Simulation summary

formula	system	functional	remark	result
interstitial O near the interfaces of SiO2 on 4H-SiC(0001) and (000-1)	0.7 Å into the amorphous SiO2 from interface 1, the Si face, (0001), of 4H-SiC against SiO2, bonded to 1 C + 1 Si at charge +2, bonded to 1 Si at charge -2	TASK	one site in one model; a metastable level in HSE06; the same calculation in HSE06 missed its lab check	(+2/+1) charge transition level above the VBM of 4H-SiC 0.23 eV; (+1/0) charge transition level above the VBM of 4H-SiC 0.12 eV
V_O–H complex near the Al2O3/4H-SiC(0001) interface	0.8 Å into the amorphous Al2O3 from interface 1, the Si face, (0001), of 4H-SiC against Al2O3	HISS	one site in one model; includes a wider rearrangement of the stack; the same calculation in HSE06 missed its lab check	(+1/-1) charge transition level above the VBM of 4H-SiC 3.17 eV